Simulation summary

* C6H8As2 in P21/c, #14: rVV10 average volume per atom 11 Å^3/atom
* Al3Cu3MoNb in Pmm2, #25, uniaxially strained by -2.4% along [001]: PET-OMAD-S (machine-learned potential) average volume per atom 14 Å^3/atom
* Nb3Se2 in I4/mmm, +2% biaxial strain in the (001) plane: rev-vdW-DF2 average volume per atom 20 Å^3/atom
* Au3AgO4 in P-1, #2, 46% unlike-species pairs, P-1 ordering: r2SCAN average volume per atom 16 Å^3/atom